Simulation summary

MgRuCoSi (F-43m), on the lattice of MgRuRhSi by SCAN => net magnetization 0.02 Bohr magnetons per atom
AlCo2Mn (No. 225), -0.8% (001) biaxial strain by r²SCAN+rVV10 => net magnetization 1.03 Bohr magnetons per atom; vs experiment: unstrained AlCo2Mn (Fm-3m): saturation moment per atom = 1.01 μB (bulk)
MnZr3O (No. 221), uniaxial strain ε = -1% along [110] by PBEsol => net magnetization 0.52 Bohr magnetons per atom
Mn2Ge (No. 194) by HSE06 => net magnetization 2.77 Bohr magnetons per atom
IrAgNiCo (No. 25), same cell size and shape as CoNiAgCu by PBEsol+SOC => net magnetization 0.63 Bohr magnetons per atom
MnLa2O4 (No. 139) by r²SCAN => net magnetization 0.00 Bohr magnetons per atom
CoAuNa2O4 (No. 8), +1.5% (100) biaxial strain by HSE06 => net magnetization 0.00 Bohr magnetons per atom
PtNiCr2N (No. 123) by BEEF-vdW => net magnetization 0.85 Bohr magnetons per atom